Crystal & Case & Theory & Remark & Initial-state chemical shift of the Ga 1s binding energy from its mean in the defect-free film [eV] & Ga 1s binding energy shift without final-state effects, relative to the same atom in the absence of the defect [eV] \\
\hline
amorphous InGaZnO4 of low density (5.53 g/cm³) & Ga atom (bonded to 4 O; 3.14 Å from the defect) at interstitial H (charge -1; as H on metal; nearest metals Ga at 1.6 Å, Zn at 1.7 Å, Ga at 3.1 Å, Ga at 3.1 Å and Ga at 3.1 Å) & r²SCAN & not checked against measurements; a learned potential made the glass; usually not the lowest form at this charge; without the cell's charged background, about 0.2 eV higher per unit of positive charge; with the core hole its sign may differ & 0.07 & -0.04 \\